formula; space group; case; theory; remark; result
HfZrCN; #156; -; DFT-PBE; -; density of states N(E) averaged over approximately E_F ± 0.4 eV 0.310 states/eV per atom
diamond-cubic Ge; #227; (111) face, 19.7 Å film with H-terminated surfaces; PBE+D3; -; calculated bandgap 0.26 eV
InGaSe2; #186; 2D sheet, 3L; PBE+D3(BJ); doubtful; ionisation energy 5.17 eV
Pd4Se; #114; (001) face, 11.3 Å thin film; DFT-PBEsol; -; density of states N(E) averaged over approximately E_F ± 0.2 eV 0.642 states/eV per atom
BaAg2S2; #164; barium-site potassium, K doping level: 25%; DFT-PBEsol; -; "lattice parameter a 4.252 Å; c-axis lattice parameter 7.210 Å; ⟨d⟩ from the doped site to its 6 NNs 3.114 Å; change in average atomic volume -1.003 %"
BN; #42; 2D sheet, 3L; DFT (LDA); -; directional harmonic mean hole mass ⟨1/m_h*⟩⁻¹ 0.675 m_e
Cd2Zn3S5; #8; neutral zinc vacancy defect (site 3 of 3), supercell size: 30 atoms; DFT-PBEsol; -; "mean outward displacement of first-shell atoms from the defect site -0.035 Å; displacement d_max of the most displaced host atom 0.262 Å"
GdScSi2; #38; (110) face, 8.4 Å thin film; DFT-r2SCAN; doubtful: it includes the strain energy of another functional's geometry; surface energy γ 1.17 J m-2
WC-type MoN; #187; (11-20) face, 10.0 Å thin film; DFT-PBEsol; -; "average distance from each atom to its closest neighbor 2.117 Å; separation of the film's two opposite outermost atomic planes 8.404 Å; shortest interatomic distance 2.061 Å"
PtPdGe2; #31; (100) face, 5.5 Å thin film; DFT-PBE; -; workfunction 4.53 eV
CoAuSi4; #166; (11-20) face, 7.8 Å thin film; DFT-PBE; -; "average distance from each atom to its closest neighbor 2.319 Å; separation of the film's two opposite outermost atomic planes 6.081 Å; shortest interatomic distance 2.237 Å"
Si2GeSn; #160; (11-20) face, 10.3 Å film with H-terminated surfaces; PBE+D3(BJ); -; calculated bandgap 1.02 eV